Compound, Symmetry, System, Theory, Remark, Isotropic ¹¹⁹Sn hyperfine coupling a [MHz], Axial ¹¹⁹Sn hyperfine coupling b (A∥ = a + 2b) [MHz]
rutile SnO2, "P42/mnm, #136", "manganese dopant on a tin site, charge +1, spin 2, about C2v symmetry, nucleus: Sn with 6 O at 2.05 to 2.11 Å, 3.59 Å from the atom with the most spin, mean of 2 alike", PBEsol on HSE06 geometries, the isotropic part lacks core polarization, -16.0, -1.18